crystal & symmetry & case & theory & remark & result \\
\hline
C20H14O2 & P-1 & H vacancy, site 2i at 0.46 0.85 0.29 & r2SCAN+rVV10 with HSE06 band edges & - & no. of unpaired electrons for defect charge +1 0.00; no. of unpaired electrons for defect charge 0 1; no. of unpaired electrons for defect charge -1 0.00 \\
Tb4Fe3B6 & C2/m & (100) surface, ending in Tb over FeB2 and, on the other side, ending in Fe over 2 B & r2SCAN & - & surface energy averaged over both terminations 1.81 J/m²; half the trace of the mean surface stress tensor (tensile positive) 1.8 N/m \\
Rb2Co3S4 & Ibam & (110) surface, ending in Rb over 2 S & r2SCAN & - & μ_loc (topmost Co atoms) 2.06 μB \\
rutile O2Ti & - & vacancy–F defect pair (Vac_O–F_O) & HSE06 & sensitive to the host's soft mode; F_O–v_O(+3) may not be converged & total magnetic moment in charge state +3 0 μB \\